Q: What does r2SCAN+rVV10 give for the Ag2GeTe3 (001) surface (space group Cc) (remark: may be polar)?
A: The surface formation energy is 0.47 J/m².

Q: What does r2SCAN give for CsMo4N5 (space group P4/mmm)?
A: The formation energy from the elements is -0.22 eV/atom.

Q: What does r2SCAN give for the (001) surface of Sc3TeS (space group P21/m)?
A: The surface formation energy is 0.94 J/m².

Task: estimate the r2SCAN result for Sc2Ti11Mo8Pt3B24 (space group Pmmm).
Answer: magnetization M 0.00 Bohr magnetons per atom

Task: estimate the the study of adsorption in HSE06+D4 (starting from r2SCAN's structures) result for the (010) surface of YPb2Sn (space group Cmcm).
Answer: energy change on oxygen adsorption using the HSE06 hybrid functional with Grimme's D4 dispersion 0.31 eV

Task: estimate the r2SCAN result for the WNiBe (112) surface (space group Imma) (ISPIN = 1).
Answer: electron work function 4.74 eV

Q: What does HSE06 give for CaTi2O5 (space group Pmmn)?
A: The average volume per atom is 13.0 Å3/atom.

Task: estimate the HSE06 result for Li2LaScO4 (space group I-42m).
Answer: theoretical smallest direct gap 6.24 eV and mass density 4.46 g/cm³

Task: estimate the r2SCAN+U ΔSCF, scaled to measurement result for Cs16Rb8La8H4OF42 (space group P1) (site: La1).
Answer: estimated lowest 4f→5d absorption energy of Ce³⁺ 1.92 eV

Q: What does r2SCAN give for Cd3SnSF6 (space group R3m)?
A: The magnetization M is 0.00 Bohr magnetons per atom.

Q: What does HSE06 give for MgBeAl3BO8 (space group Pmn21)?
A: The theoretical electronic band gap is 8.24 eV.

Task: estimate the PBEsol result for TlLaO(CO3) (space group P-6m2).
Answer: average volume per atom 15.8 Å3/atom

Q: What does r2SCAN+rVV10 give for zinc tin nitride (space group Pmc21)?
A: The formation energy from the elements is -0.15 eV/atom.

Task: estimate the r2SCAN result for HgBeF4 (space group Pmn21).
Answer: formation energy from the elements -2.53 eV/atom

Q: What does r2SCAN give for CaAgHgScO4 (space group P2/m)?
A: The average volume per atom is 15.2 Å3/atom.

Q: What does r2SCAN give for Zr2CO (space group R-3m)?
A: The modulus of rigidity is 121 GPa and the E-modulus is 303 GPa.